First-principles data

KTlCuCl3 (space group Cmcm) | rev-vdW-DF2 | net spin moment 0.00 μB/atom
Ba2Rh (space group Cmcm) | DFT-PBE | net spin moment 0.00 μB/atom